Simulation summary

PBEsol gives VSiSb (P4/nmm, tetragonal) (remark: without LO-TO splitting) a highest zone-center phonon frequency of 400 cm-1. BEEF-vdW gives BaHfV2O8 (P-3m1, trigonal) (remark: without LO-TO splitting) a highest zone-center phonon frequency of 944 cm-1. PBEsol predicts that Sr4In6O12Te (I-43m) (remark: without LO-TO splitting) has a highest zone-center phonon frequency of 651 cm-1. SOGGA11 predicts that IrPTe (P213, cubic) (remark: without LO-TO splitting) has a highest zone-center phonon frequency of 382 cm-1. r²SCAN predicts that K2TlInCl8 (I-4, tetragonal) (at a pressure of 2 GPa) (remark: without LO-TO splitting) has a highest zone-center phonon frequency of 326 cm-1. PBEsol gives MgGa2GeN4 (Pmm2) (remark: without LO-TO splitting) a highest zone-center phonon frequency of 755 cm-1. PET-OMAD-S (machine-learned potential) predicts that AlB3Sb2As2 (Cm, monoclinic) (remark: without LO-TO splitting) has a highest zone-center phonon frequency of 624 cm-1. r²SCAN predicts that BaCo2Ge2 (I4/mmm, tetragonal) (in the CaCo2Ge2 lattice) (remark: without LO-TO splitting) has a highest zone-center phonon frequency of 343 cm-1.